[MS-PBEl] WPt6Ag [P4/mmm], substitutional lithium impurity at the silver site (Li_Ag), site fraction 1/4: near-Fermi-level density of states (DOS, window half-width ≈ 0.4 eV) = 0.654 states/eV per atom